Calculated properties

When Pb2V6O [P-3m1] is calculated with r2SCAN, the volume is 14.6 Å³/atom.
We ran r²SCAN+SOC on a neutral Sr vacancy in SrZn2Al6 [P4/mmm] (36-atom cell) and found that its density of states within about 0.4 eV of the Fermi level is 0.393 states/eV per atom.
We ran r2SCAN on Te(S) (next to 1 Cd and 3 Mg) in Cd4Mg3S4Se3 [P1] (substituted fraction x = 1/8) and found that its lattice constant a is 4.215 Å, its lattice constant b is 9.377 Å, its lattice constant c is 10.32 Å, its mean distance from the doped site to its 4 nearest neighbours is 2.751 Å and its change in volume per atom is 2.811 %.
We ran EAM (force field) on a Cu2NiCo(11-20) slab [P-6m2] (7.4 Å thin film) and found that its surface energy is 1.90 J/m2.
When neutral Ge(Si) (site 4 of 6) in ordered Sn0.125Ge0.125Si0.75 [P3m1] (relative to the pure elements, supercell of 32 atoms) is calculated with HSE06 (remark: doubtful: it includes the strain energy of another functional's geometry), the formation energy is -0.02 eV.
When Hf(La) (7-fold site) in X1-La2SiO5 (substituted fraction x = 1/8) is calculated with r²SCAN+D3(BJ)-ATM, the net spin moment of the cell is 1 μB.
When Se substituting for Te (site 1 of 3) in Sb4Te3 [R-3m] (16.7% Se) is calculated with rVV10, the lattice constant a is 4.372 Å, the lattice constant c is 84.01 Å, the mean distance from the doped site to its 6 nearest neighbours is 3.092 Å and the change in volume per atom is -2.107 %.
We ran r2SCAN on neutral Cu(Tl) in PbTl2CuN6O12 [Fmmm] (relative to the pure elements, supercell of 44 atoms) and found that its formation energy is 2.18 eV.
When neutral V(Mo) (site 1 of 3) in Mo2TaN3 [P-31m] (36-atom simulation cell) is calculated with r2SCAN (remark: doubtful: the average over energy may be far from the value at the Fermi level itself, and can even change the other way), the density of states within about 0.4 eV of the Fermi level is 0.344 states/eV per atom.
When neutral Y(Ir) (next to 3 Y and 6 Zn) in ZnIrY [P31m] (relative to the pure elements, supercell of 27 atoms) is calculated with LDA (remark: doubtful: it includes the strain energy of another functional's geometry), the formation energy is 2.37 eV.
When the (11-20) surface of CsIF6 [R-3] (8.1 Å film) is calculated with HSE06, the surface energy is -0.04 J/m2.
When a Cu2NiRh(010) slab [C2/m] (7.7 Å thin film) is calculated with r2SCAN, the magnetic moment is 0.34 μB/atom.
We ran HSE06 on Sn substituting for Al in Y3AlN [Pm-3m] (1 in 8) and found that its density of states within about 0.4 eV of the Fermi level is 0.370 states/eV per atom.
When a freestanding sheet of ordered WSSe0.5Te0.5 [Cm] (N = 2 layers) is calculated with r²SCAN+D3(BJ), the cleavage energy is 0.51 J/m2.
When Ti(Ta) in Al3CoTa2 [R-3m] (substituted fraction x = 1/8) is calculated with vdW-DF3-opt2, the substitution energy is -0.01 eV.
We ran PBEsol on neutral V(Al) in Al2Y3 [P4/mbm] (supercell of 30 atoms, under yttrium-rich conditions) and found that its formation energy is 0.87 eV.